Computed values

LaAlIrO6 (P-31c), at 600 K
functional: r²SCAN
median free path (heat carriers): 8.0 nm
median speed (heat carriers): 2.7 km/s
median lifetime (heat carriers): 3.3 ps

Nb$_{3}$Se$_{4}$ (#176), at 600 kelvin
functional: r²SCAN
median free path (heat carriers): 18 nm
median speed (heat carriers): 2.2 km/s
median lifetime (heat carriers): 7.6 ps